{"formula": "chalcopyrite CuBSe2", "sg": "I-42d", "xc": "evGW@r2SCAN", "calculated largest energy gap near the Fermi level [eV]": 2.031, "calculated highest occupied to lowest unoccupied eigenvalue gap [eV]": 2.031}
{"formula": "monoclinic Pb2Cd2RbCs3", "sg": "Pm", "case": "Sn_Pb defect (site 2 of 2), on 1 of 8 sublattice sites", "xc": "HISS", "calculated largest energy gap near the Fermi level [eV]": 0.624, "calculated highest occupied to lowest unoccupied eigenvalue gap [eV]": 0.624}